Simulation summary

| Compound | Space group | System | Functional | ω at 50% κ_ph accumulation [cm-1] | ω at 90% κ_ph accumulation [cm-1] |
|---|---|---|---|---|---|
| BiRh₃O₆ (bismuth rhodium oxide) | Cmmm | at 300 kelvin | r2SCAN | 57 | 221 |